First-principles data

rev-vdW-DF2 run on ordered HgSe0.75S0.25 (Cc) (remark: doubtful: the cells may differ in a second way, such as a distortion that only some of them made, so their differences needn't come from the stated change) finished: R at 589 nm = 41.30 %
SOGGA run on NbFeGa5 intermetallic (P4/mmm), keeping the ZrFeGa5 lattice finished: R at 589 nm = 48.64 %, index of refraction n for 589 nm light = 3.106, extinction coefficient at 589 nm = 2.707, index of refraction n for 193 nm light = 1.167, extinction coefficient at 193 nm = 3.001
r2SCAN-L run on TiCoPtAl (F-43m) finished: R at 589 nm = 53.95 %, index of refraction n for 589 nm light = 4.572, extinction coefficient at 589 nm = 2.944, index of refraction n for 193 nm light = 2.008, extinction coefficient at 193 nm = 2.612
DFT-PBEsol run on AgCoS2 (silver cobalt sulfide) (P63/mmc), keeping the AgMnS2 lattice finished: R at 589 nm = 43.94 %, index of refraction n for 589 nm light = 3.538, extinction coefficient at 589 nm = 2.157, index of refraction n for 193 nm light = 1.459, extinction coefficient at 193 nm = 1.427
DFT (r2SCAN) run on NaLi2MoO4 (sodium lithium molybdenum oxide) (P-421m) finished: R at 589 nm = 21.01 %, index of refraction n for 589 nm light = 2.626, index of refraction n for 193 nm light = 1.658, extinction coefficient at 193 nm = 1.294
DFT-PBEsol run on Ag3CuBr8 (silver copper bromide) (R-3m) finished: R at 589 nm = 30.80 %, index of refraction n for 589 nm light = 1.150, extinction coefficient at 589 nm = 1.423, index of refraction n for 193 nm light = 2.299, extinction coefficient at 193 nm = 1.012
DFT-PBEsol run on GeSn6C (Amm2) finished: R at 589 nm = 43.87 %, index of refraction n for 589 nm light = 4.112, extinction coefficient at 589 nm = 1.780, index of refraction n for 193 nm light = 0.703, extinction coefficient at 193 nm = 2.163
DFT (r2SCAN) run on CuVO3 (copper vanadium oxide) (Im-3), +1.6% biaxial strain in (111), no Poisson relaxation finished: R at 589 nm = 24.41 %, index of refraction n for 589 nm light = 1.563, extinction coefficient at 589 nm = 1.304, index of refraction n for 193 nm light = 1.709, extinction coefficient at 193 nm = 1.182